O(i) migration in ditungsten carbide in P-31m was studied in r2SCAN+rVV10 on rescaled r2SCAN geometries (remark: not checked against measurements), where its migration barrier for diffusion within the (001) plane (without zero-point energy) equals 1.04 eV and its migration barrier for diffusion within the (001) plane (with zero-point energy from r2SCAN) equals 1.00 eV.